Calculated properties

formula & space group & case & theory & remark & result \\
\hline
I atom transfer from adsorbed SiF$_2$I to the Si-terminated Mo$_3$Si(110) surface, leaving SiF$_2$* & - & - & harmonic transition-state theory on rev-vdW-DF2 & this method missed its lab check on barriers & decadic logarithm of the forward rate coefficient in s⁻¹ at 200 °C 10.1; decadic logarithm of the forward rate coefficient in s⁻¹ at 300 °C 10.6; decadic logarithm of the forward rate coefficient in s⁻¹ at 400 °C 10.9; lg(k$_{rev}$/s⁻¹) at 300 °C, site-normalised, unit coverages 12.0 \\
gaseous AlC4Cl2H10N in the saturated vapor over solid Al2(NHtBu)2Cl4 & - & molecular crystal, space group P21/c, 2 formula units per primitive cell, hypothetical packing copied from the Ga analogue & rev-vdW-DF2 & this method missed its lab check on differences between like compounds; melting and decomposition are ignored; this method overstates metal-organics' vapor pressures, on average over tenfold; a very soft mode may overstate the entropy and pressure; this functional's sublimation energies depend on the pseudopotentials & mole fraction at the temperature giving a vapor pressure of 1 Torr 2.1e-10 \\
the reaction cyclo[CH(O)CH2CH2CHCHCH2CH2CH]* + O* → cyclo[CCH2CH2CH(O)CHCH2CH2CH]* + OH* on Ru(0001) & - & - & optB88-vdW//rev-vdW-DF2 & not checked against measurements & energy of reaction with all species adsorbed separately 0.29 eV \\
InGaZnO$_4$ (amorphous, quench rate = 270 K/ps) & - & Ga atom (bonded to 4 O at 1.82 to 1.86 Å), defect-free, quenched sample 5 & LAK on r²SCAN geometries & such values missed their lab check; a learned potential made the glass & ⁷¹Ga quadrupole coupling C_Q (eQV_zz/h) 15.3 MHz \\
Si(111), with one CH3 on each top Si atom & - & recoil ejection of Si from the surface, kick along the outward normal to the Si atom, which has 4 Si-Si bonds to the surface and lies 3.09 Å below the highest atom, 1.15 nm² cell at 0 K & RPBE on r²SCAN geometries & the same calculation in r2SCAN missed its lab check on differences between elements' cohesive energies & rigid dissociation energy for loss of neutral Si (no atoms relaxed) 8.33 eV \\
CF$_2$ adsorbed on the clean α-MoO$_3$(010) surface & - & coverage 0.77 per nm², intact & RPBE-D3//r²SCAN+rVV10 & not checked against measurements; electrons probably enter the slab's conduction band, so it's sensitive to the cell and method & ΔE$_{ads}$ (negative means binding) -1.64 eV \\
amorphous Si$_{44}$N$_{62}$H$_{26}$ (a model of SiN:H at 20 at.% H concentration) & - & reaction Si-H + H2S → Si-SH + H2 of one molecule with one Si-H bond, at one 1.48 Å bond picked for a low product, with the attacked Si bonded to 1 H and 3 N, and the leaving H to 1 Si & r²SCAN+rVV10 & this method missed its lab check on reaction energies; the glass is a bond-switching model & reaction free energy (25 °C, 1 bar of each gas, by-product in the gas phase) -0.89 eV; reaction free energy (400 °C, 1 bar of each gas, by-product in the gas phase) -0.77 eV; reaction free energy (900 °C, 1 bar of each gas, by-product in the gas phase) -0.67 eV \\
aluminum (Al) & #225 & in uniaxial strain normal to (110), lateral lattice held & PBEsol & not checked against measurements; the functionals may not fail in the same way; in r2SCAN an instability sets in before the peak & uniaxial-strain ideal strength σ$_{ideal}$ at the first Cauchy stress maximum 11.8 GPa; engineering strain corresponding to the ideal tensile strength 57 % \\
zinc blende ZnO with Cd on 50% of the cation sites & - & stress-free, one quasi-random Zn24Cd24O48 cell & r²SCAN & not checked against measurements & ΔE relative to wurtzite 19.6 meV per formula unit \\
H/AlN(0001) (top Al atoms 3/4 OH, 1/4 H$_2$O) & - & coverage 1.00 per nm² & RPBE-D3//r²SCAN+rVV10 & not checked against measurements; the program warned about an electronic state; a self-trapped state could be lower; the gap nearly closes, so it's sensitive to the cell and method; the slab has an unscreened polarization field; the surface is metastable, as it has a lower form; a bond of the surface opens & ΔE$_{ads}$ (negative means binding) -0.65 eV; adsorption energy relative to ½ H$_2$ 1.63 eV \\
thermal ALD of Ni2Si on Ni-terminated δ-Ni2Si(100) (axes b < a < c) from NiCp2, then SiHCl3, then H2 & - & doses: 10 Pa for 2 s then 100 Pa for 10 s then 100 Pa for 10 s, with 5 s purges & a mean-field microkinetic model on RPBE//rev-vdW-DF2 (worse than guessing on published processes) & this model missed its lab check; the model has no sink for the precursor's carbon, so any that stays limits growth; some by-products' volatility is assumed; etching; that may be false, as this functional puts deposition too far uphill; the amount may depend on the film's assumed reach; etching may be this functional's error & net Ni deposition per ALD cycle at 400 °C -10 atoms/nm²; net Si deposition per ALD cycle at 400 °C -5.0 atoms/nm² \\
gas-phase dissociative ionization e⁻ + Se(OH)(OEt) → Se(OH) + OEt⁺ (rearranged) + 2 e⁻ & - & - & ωB97M-V//ωB97X-D3(BJ) & not checked against measurements & thermochemical threshold at 0 K 8.63 eV \\
hafnium- and carbon-doped cubic rocksalt AlN (8.33% of cation sites and 8.33% of anion sites, respectively) & - & stress-free, one quasi-random Al44Hf4C4N44 cell & PBEsol & not checked against measurements & cell length a 4.121 angstrom \\
isolated Mo adatom on Cu(100) with 25% Ir in the top layer & - & - & transition-state theory on PBEsol with r²SCAN+rVV10's prefactor & not checked against measurements; the adatom is metastable, as it's lower once it enters or rearranges the surface; functionals disagree on its spin; the added element's arrangement is assumed & adatom hop rate per path along the easy diffusion direction at 25 °C 0.0011 s⁻¹; adatom hop rate per path along the easy diffusion direction at 100 °C 1.8 s⁻¹; adatom hop rate per path along the easy diffusion direction at 250 °C 8600 s⁻¹; adatom hop rate per path along the easy diffusion direction at 400 °C 940000 s⁻¹ \\
transition state of the gas-phase ligand exchange MoH2Cp2 + AlI3 → MoHCp2I + AlHI2 & - & singlet path & ωB97X-D3(BJ) & - & d(Al–H) of the forming bond 1.59 angstrom; Mayer bond order of the forming Al-H bond 0.77 \\
ruthenium aluminide (RuAl) & #221 & free-standing 0.75 nm thick (100) film, 5 atomic layers, both faces Al-terminated, with 5.6 F atoms/nm² adsorbed in an ordered layer on the top face, 300 K, current along [010] & PBEsol on rescaled r²SCAN geometries & not checked against measurements & ballistic electrical conductance per unit transverse length 5.96 G₀/nm; conductance per unit cross-section in the ballistic limit 0.621 ×10¹⁵ S/m²; ballistic conductance per area normalized to the bulk value 0.485; conductivity normalised by its bulk value at the same constant τ 0.451; G$_{bal}$/G$_{bal}$,clean along the same crystal direction 1.21 \\
organosilicate glass (SiCOH) with 25% of its bridges as Si-CH$_2$-Si (Si$_{32}$C$_{16}$O$_{48}$H$_{32}$ model) & - & one HF molecule, at one cell's lowest site, centred 2.44 Å from the nearest atom of the undisturbed glass, closest contact H to O 1.72 Å & r²SCAN on r²SCAN+rVV10 geometries & not checked against measurements; the glass is a bond-switching model & solution energy E$_{sol}$ (gas-phase reference, negative = bound) -0.47 eV \\
a-Al$_2$O$_3$ functionalized with OH at 7.2 groups/nm² & - & Ga atom (bonded to 3 Cl, and to O of the surface) of intact adsorbed GaCl3, coverage 0.90 per nm² & r²SCAN ΔSCF on r²SCAN+rVV10 geometries & its lab check passed, but had no case like this; one small patch, and a learned potential made the glass; the surface is metastable, as it has a lower form; its calibration, in a metal, may not carry over; a bond of the surface opens & BE(Ga 2p3/2) relative to E$_{vac}$ of the surface prior to adsorption (single-line experimental calibration) 1123.59 eV \\
vacuum-separated Hf$_{0.5}$Zr$_{0.5}$O$_2$ (001) slab containing 6 cation planes and constructed from the tetragonal structure (space group P42/nmc) & - & indexed on a 3.6 × 3.6 × 5.2 Å cell, Hf and Zr in alternate planes, with 1 NH3 taken up on each face per 26 Å² cell & r²SCAN+rVV10 & not checked against measurements; the film left that phase as it relaxed, and what it became depends on the search & vertical distance from cation layer 1 to cation layer 2, counted from the surface and averaged over the upper and lower faces 2.672 angstrom; vertical distance from cation layer 2 to cation layer 3, counted from the surface and averaged over the upper and lower faces 2.683 angstrom; vertical distance from cation layer 3 to cation layer 4, counted from the surface and averaged over the upper and lower faces 2.665 angstrom \\
the reaction RhO(MeCp)* → RhO* + (MeCp)* on Rh(111) & - & - & RPBE//rev-vdW-DF2 & this method puts whole depositions too far uphill & energy of reaction with all species adsorbed separately 0.78 eV \\
gas-phase ion-pair formation e⁻ + tBuNH2 → (CH3)2CNH2⁺ + CH3⁻ + e⁻ & - & parent molecule: tert-butylamine & B2GP-PLYP-D3(BJ)//ωB97X-D3(BJ) & not checked against measurements & thermochemical threshold at 0 K 8.61 eV \\
V$_3$B$_4$ & #71 & - & PBEsol & not checked against measurements & resistivity–mean free path product for transport along a, constant-λ approximation 7.79 ×10⁻¹⁶ Ω m²; ρλ along the b axis at constant λ 9.63 ×10⁻¹⁶ Ω m²; (ρ₀λ)_c, constant mean free path 9.94 ×10⁻¹⁶ Ω m²; product of bulk resistivity and electron mean free path, averaged over current directions, with constant mean free path 9.01 ×10⁻¹⁶ Ω m² \\
gas-phase dissociation GaMeBr2⁻ → GaBr2 + CH3⁻ & - & - & ωB97M-V//ωB97X-D3(BJ) & not checked against measurements & dissociation energy D_0 4.32 eV \\
gas-phase ligand exchange Pt(CH3)3Cp + BH3 → PtH(CH3)2Cp + BH2CH3 & - & - & ωB97X-D3(BJ) & - & d(Pt–H) of the new bond in the first product 1.54 angstrom; Mayer's bond order for the new platinum-hydrogen bond in the first-listed product 0.86; Hirshfeld stockholder charge on the first product's platinum atom 0.42 e; length of the newly formed B–C bond in the second product 1.56 angstrom; Mayer bond order of the second product's new boron–carbon bond 1.16; net charge on B in the second product from Hirshfeld population analysis 0.18 e \\
wz-Al$_{0.67}$Sc$_{0.33}$N with a cation-site La concentration of 8.33% & - & (0001) film at -2% biaxial strain, one quasi-random Al28Sc16La4N48 cell & r²SCAN+rVV10 & - & effective coordination number of aluminum 4.0; average first-shell bond length of Al 1.904 angstrom; effective coordination number of scandium 4.0; average first-shell bond length of Sc 2.079 angstrom; effective coordination number of lanthanum 4.0; average first-shell bond length of La 2.323 angstrom \\
amorphous TiO2 with 4.1 OH per nm² & - & reaction O-H* + Ru(EtCp)(NC4H4) → O-Ru(EtCp)* + pyrrole (Ru(EtCp)(NC4H4) = (ethylcyclopentadienyl)(pyrrolyl)ruthenium), 1.46 nm² cell & HSE06-D3(BJ)//r²SCAN+rVV10 & not checked against measurements; one patch of a glass that a learned potential made & reaction energy to the adsorbed products, relative to the separated reactants -1.48 eV; reaction energy to the fully separated products, referenced to the separated reactants -0.54 eV; annealed-surface reaction energy, separated reactants to separated products -0.78 eV; desorption energy of the gaseous by-product 0.95 eV \\
ZnTe & F-43m & interstitial Ta & G0W0 from r²SCAN + r²SCAN+rVV10 relaxation energies & a lower state may be missing; spin-orbit coupling matters here, and is left out; less sure for a partly filled d or f shell; a charge may not be stable; not converged with the cell's size; not checked against measurements & acceptor level (0/-1) above E$_v$ 2.48 eV \\
interstitial C at the coincidence interface of Al3Sc(111) with Si-terminated 3C-SiC(111) & - & one solute atom per 1.16 nm², matched at 4:13 surface cells, rotated by 13.9°, SiC strained by 4.1% and 4.1% & RPBE & not checked against measurements; an idealized interface, with no sites tried inside the SiC & most negative segregation energy from an interstitial site in bulk Al$_3$Sc (negative if segregation is favoured) -0.61 eV \\
hydroxylated m-HfO$_2$(-111) surface (OH coverage: 2.3 nm⁻² terminal, 2.3 nm⁻² bridging) & - & band of the O-H stretch of OH bonded to Hf (one mode per cell) at the reacting site after the step (O)2HfCl2* + H2O → (O)2HfCl(OH)* + HCl (earlier: HfCl4 binds at O-H and loses Cl as HCl, then the grafted group loses Cl as HCl to another O-H), 1.3 nm² cell & rev-vdW-DF2 & the product may have lower forms & mean length of the bonds involved in the stretch 0.972 angstrom \\
non-crystalline Ga-Zn oxide of metal composition Ga:Zn = 1:1 & - & Ga atom (bonded to 4 O; 3.74 Å from the defect) at interstitial H (charge -1; as a hydroxyl; nearest metals Zn at 2.3 Å, Ga at 2.3 Å, Ga at 2.5 Å, Ga at 3.2 Å and Zn at 3.3 Å) & LAK on r²SCAN geometries & such values missed their lab check; a learned potential made the glass; it may ionize in a larger cell; metals trap two of the electrons, and in HSE06 such forms are almost never as stable as charge +1; includes a lasting rearrangement of the glass & ⁷¹Ga quadrupole coupling C_Q (eQV_zz/h) 20.9 MHz \\
a-InGaZnO (In:Ga:Zn = 1:1:4) & - & O atom (bonded to 2 In and 1 Ga; 3.20 Å from the defect) at an O vacancy (charge 0; the missing O was bonded to 2 In and 2 Zn; nearest metals In at 1.8 Å, In at 2.2 Å, Zn at 2.4 Å, Zn at 3.0 Å and Zn at 3.4 Å) & HSE06 on r²SCAN geometries & such values missed their lab check; a learned potential made the glass; it may ionize in a larger cell & ¹⁷O quadrupolar coupling constant C_Q 4.76 MHz \\
gaseous Sn(tBu)(NMe2) & - & name: (tert-butyl)(dimethylamido)tin & binary-encounter-Bethe (BEB) theory on Hartree-Fock orbitals with an ωB97M-V threshold & not checked against measurements & electron-impact ionisation rate coefficient for Maxwellian electrons at kT = 2 eV 1.2e-15 m³/s; electron-impact ionisation rate coefficient for Maxwellian electrons at kT = 3 eV 7e-15 m³/s; electron-impact ionisation rate coefficient for Maxwellian electrons at kT = 5 eV 3.7e-14 m³/s; electron-impact ionisation rate coefficient for Maxwellian electrons at kT = 10 eV 1.7e-13 m³/s \\